DFT results

1. RuSi [Pm-3m], Si on Ru's site: LAK + defect scattering theory (remark: not checked against measurements; may not be converged with the cell's size) residual resistivity in the dilute limit 6.10 μΩ cm per at.%
2. gas-phase reaction AlCl3 → AlCl2 + Cl: PBE0-D3(BJ) (remark: not checked against measurements) reaction enthalpy at 298 K 468.3 kJ/mol, reaction entropy at 298 K and 1 bar 142 J/(mol K)